Computed values

trigonal Rb2GeF6, gap: HSE06, wavelength: 589, thickness: 500
functional: DFT-r2SCAN
computed Kane energy at the minimum direct band gap: 0.00 eV